First-principles data

| Formula | Symmetry | Functional | Result |
|---|---|---|---|
| hexagonal TiPdSn | P$\bar{6}$2m | r²SCAN | density 8.56 g/cm³; energy above competing phases 163 meV/atom; cohesive energy 4.49 eV/atom; states at Fermi level 0.66 per eV per atom |
| orthorhombic Na$_3$MoO$_4$ | Pmn2$_1$ | r²SCAN+U | volume 15 Å³/atom |